Calculated properties

crystal & case & functional & remark & mean energy of the majority-spin Sn p level in the valence band (above the valence band edge) [eV] & bottom of the majority-spin Sn p level in the valence band (above the valence band edge) [eV] & top of the majority-spin Sn p level in the valence band (above the valence band edge) [eV] & filling of the majority-spin Sn p level in the valence band [%] & share on Sn of the majority-spin Sn p level in the valence band [%] \\
\hline
F-43m InP containing 6.1×10²⁰ cm⁻³ of Sn_P defects (3.12% of P sites) & periodic array of neutral dopants, at the undoped r2SCAN+rVV10 lattice, no spin-orbit coupling & LAK on r2SCAN geometries & not checked against measurements; its carriers are neither clearly free nor bound; the valence band edge is ill-defined & -0.05 & -0.25 & 0.13 & 100 & 27 \\